Simulation summary

Within DFT (r2SCAN), MgPd3Ag2 in P-3m1 is found to have a ΔHf of -0.3 eV/atom.